With r2SCAN meta-GGA, we obtain for an O atom (bonded to 2 In and 1 Zn; 3.55 Å from the defect) at interstitial H (charge -1; as a hydroxyl; nearest metals Ga at 2.5 Å, Zn at 2.5 Å, In at 2.7 Å, Zn at 3.0 Å and In at 3.1 Å) in a-InGaZnO$_{4}$ at a low density of 5.24 g/cm³ (remark: not checked against measurements; a learned potential made the glass; it may ionize in a larger cell; metals trap two of the electrons, and in HSE06 such forms are almost never as stable as charge +1; includes a lasting rearrangement of the glass; without the cell's charged background, about 0.2 eV higher per unit of positive charge; with the core hole its sign may differ) an initial-state O 1s core-level shift (CLS) from the mean O binding energy in the defect-free film of 0.08 eV and a change in the atom's initial-state O 1s binding energy on introducing the defect of -0.12 eV.